Computed values

compound; symmetry; case; method; result
Cu4MnSe3Te; #8; -; r²SCAN; "mean density of states in a window of roughly ±0.4 eV centred on EF 0.471 states/eV per atom; spin polarization near the Fermi level 34.48 %; maximum local spin moment 3.912 μB; ΔH_mix relative to Cu4MnSe4 (I-42m) and Cu4MnTe4 (I-42m) 4.380 meV per atom"
Au5Cu3; #65; neutral Au vacancy (site 2 of 3), 32-site supercell; PBEsol; mean density of states in a window of roughly ±0.4 eV centred on EF 0.290 states/eV per atom
MoS2Te2W; #11; Sb on the Mo site, sublattice concentration 1/4; vdW-DF3-opt2; mean density of states in a window of roughly ±0.4 eV centred on EF 0.396 states/eV per atom
Al4Ga3Sr2Zn; #115; neutral Ga-on-Al antisite defect (site 1 of 3), 40-site supercell; BEEF-vdW; mean density of states in a window of roughly ±0.4 eV centred on EF 0.257 states/eV per atom
AsCuGeTe; #160; Si on the As site, sublattice concentration 1/7; LDA; mean density of states in a window of roughly ±0.4 eV centred on EF 0.276 states/eV per atom
Rh6SnW; #123; neutral Rh vacancy (next to 8 Rh and 4 Sn), 32-site supercell; r²SCAN; mean density of states in a window of roughly ±0.4 eV centred on EF 0.641 states/eV per atom
V8W; #139; Mn on the vanadium site (14-fold site), sublattice concentration 1/24; r²SCAN+rVV10; mean density of states in a window of roughly ±0.4 eV centred on EF 1.308 states/eV per atom
Mo4Si3Ta; #15; neutral Si vacancy (next to 8 Mo and 2 Si), 32-site supercell; HSE06; mean density of states in a window of roughly ±0.4 eV centred on EF 0.476 states/eV per atom